Al1 In4 P2 Sb3 (Imm2, No. 44) (-1% equibiaxial strain in (001)) was studied in PBE0, where its computed Eg^dir equals 1.197 eV. Co1 Fe2 Pb5 Tm2 (Ibam, No. 72) was studied in GGA-PBE, where its mean atomic volume equals 22.8 Å3/atom. Co1 Pt1 Si2 (P21, No. 4) was studied in MACE-MPA-0 (machine-learned potential), where its compression modulus equals 207 GPa. CuPdNiGa (F-43m) was studied in SevenNet-l3i5 (machine-learned potential), where its formation energy from the elements equals -0.33 eV per atom. Sr2HfPbO6 (I4/m) was studied in revTPSS (remark: doubtful: it includes the strain energy of another functional's geometry), where its formation energy from the elements equals -2.59 eV per atom. Within PBE+D3(BJ), Ge1 Li2 O6 Te1 (R3, No. 146) (-1% equibiaxial strain in (0001)) is found to have a mh* (harmonic average over directions) of 1.941 m₀. Ca1 Fe1 La1 O6 Ti1 (F-43m, No. 216) was studied in r²SCAN, where its highest spin moment of any atom equals 4.098 μ_B. Co1 Cs1 O7 V2 (P2/c, No. 13) was studied in PBE+U, where its formation energy from the elements equals -2.11 eV per atom. Within SevenNet-l3i5 (machine-learned potential), Mg1 O2 Zn1 (P3m1, No. 156) (under uniaxial strain of -3% in the [0001] direction) is found to have a mean atomic volume of 12.2 Å3/atom. Co1 Cu1 Se1 Te1 (R3m, No. 160) was studied in PET-OMat-S (machine-learned potential), where its mean atomic volume equals 17.8 Å3/atom. Within RPBE, V2RuFe (P4/mmm) (-0.8% biaxial strain in the (100) plane) is found to have a net magnetization of 0.32 μB/atom. Within MACE-MPA-0 (machine-learned potential), B1 In1 N2 (P3m1, No. 156) is found to have a softest optical mode frequency at q = 0 (negative if unstable) of -235.0 cm-1.